First-principles data

Cs2TlAgCl6 (Fm-3m) by r2SCAN+rVV10 => elastic shear modulus 14 GPa, Young's modulus (Y) 37 GPa